DFT results

bare Co(0001), surface Co atom (bonded to 9 Co, and to C and O of the adsorbate; level with the adsorbate-free surface's top heavy atom; one of 2 alike) beside intact adsorbed CoCp(CO)2, coverage 1.19 per nm²
functional: PBEsol ΔSCF on r2SCAN+rVV10 geometries
remark: its lab check passed, but had no case like this; about the mean of a spin-split line
XPS chemical shift of Co 2p3/2 from the substrate component: -0.09 eV